## Hg$_3$Zn$_3$Se$_4$S$_2$ in C2, no. 5
r2SCAN+rVV10 results
density: 6.86 g/cm³
energy above competing phases: 42 meV/atom
cohesive energy: 2.57 eV/atom

## Ca$_2$BeWO$_6$ in Fm$\bar{3}$m, no. 225
r2SCAN results
shear modulus: 66.2 GPa
Young's modulus: 176 GPa

## ZrMo3O8 in P3m1
HSE06 results
calculated least direct gap: 2.00 eV

## Mg$_3$Be$_{12}$Sc$_2$N$_{12}$ in P$\bar{3}$1m, no. 162, V$_\text{N}$ (q = 0), at the N-rich extreme
r2SCAN results
defect formation energy: 5.00 eV

## CdGa$_4$O$_7$(111) surface in C2/c, no. 15
r2SCAN results
surface energy: 1.17 J/m2

## LuTi$_2$N$_2$ in Immm, no. 71
PBEsol results
bulk modulus: 174 GPa

## Pd$_3$Au$_3$Zn$_2$Al$_4$(010) surface in Immm, no. 71
r2SCAN results
surface energy: 1.03 J/m2

## Zr$_2$SbO$_2$ in I4/mmm, no. 139
r2SCAN results
volume: 15.8 Å³/atom

## TlIn$_{18}$Sb$_5$S$_{36}$ in Pm, no. 6
HSEsol results
net moment: 0.00 μB/atom

## Ca(PF$_6$)$_2$ in P$\bar{4}$m2, no. 115
the RPA on parting layers (on PBEsol's orbitals, with r2SCAN+rVV10's spacing and relaxation) results
exfoliation energy by the RPA: 5.0 meV/Å²

## CsI7Zn3 in P3m1, trigonal, Te at the I position
the study of a defect (r2SCAN+rVV10, against HSE06's band edges, with one trapped carrier's self-interaction removed) results
defect's formation energy in mid-gap, under the growth that favours it: 0.14 eV

## Cs2Na10Pt13Cu6Au4 in C2/m
r2SCAN results
surface energy of the lowest termination of the easiest face: 0.02 J/m²
work function of the lowest termination of the easiest face: 1.40 eV